DFT results

crystal; case; theory; remark; shortest bond length Ni-Si [Å]; longest bond length Ni-Si [Å]; shortest bond length Ni-C (to the adsorbate) [Å]; longest bond length Ni-C (to the adsorbate) [Å]
bare, unpassivated NiSi(010) (space group No. 62, Pnma setting, b shortest); "surface Ni atom (bonded to 4 Si, and to 2 C of the adsorbate; 0.3 Å above the adsorbate-free surface's top heavy atom) beside intact adsorbed thiophene, adsorbate coverage of 0.89 per nm²"; r2SCAN+rVV10; "the thin slab distorts; the surface is metastable, as it has a lower form"; 2.28; 2.36; 2.10; 2.11